According to LAK on r²SCAN geometries, an In atom (bonded to 5 O at 2.06 to 2.51 Å) in amorphous InGaZnO4 (cooled at 3 K/ps) (defect-free, quenched sample 3) (remark: such values missed their lab check, which had only other elements; a learned potential made the glass) has a quadrupole coupling C_Q of ¹¹⁵In of 172 MHz.